DFT results

scalar-relativistic Hartree-Fock gives an isolated neutral Li–Ga atom pair (b = 0 trajectory on the lowest electronic state found, as a function of relative translational energy) (remark: not checked against measurements) a closest-approach distance at 1000 eV of 0.2686 Å and a closest-approach distance at 3000 eV of 0.1596 Å.